DFT results

compound; case; functional; remark; Bader charge on the attacked Te atom [e]; QTAIM charge of the leaving O atom [e]; atoms-in-molecules (AIM) net charge of the molecule's nitrogen [e]; Bader charge q(H) of the transferred atom [e]
vitreous TeO2; reaction Te-O + NH3 → Te-NH2 + H-O of one molecule with one Te-O bond, at one 2.03 Å bond picked as typical, with the attacked Te bonded to 4 O, and the leaving O to 2 Te at an angle of 123° to the bond, with the molecule beside it, before it reacts; r2SCAN+rVV10; "a learned potential made the glass; other bonds change too"; 2.41; -1.17; -1.29; 0.46